Simulation summary

- ZnAl2S4 (R-3m): vdW-DF3-opt2 formation energy -1.1 eV/atom
- SnAlNaTe4 (I-4): AM05 formation energy -0.4 eV/atom